r²SCAN gives kesterite silver zinc tin sulfide an optical dielectric constant calculated with r2SCAN of 6.76.
r²SCAN gives RbErMgBr6 in No. 149 an optical dielectric constant calculated with r2SCAN of 2.85.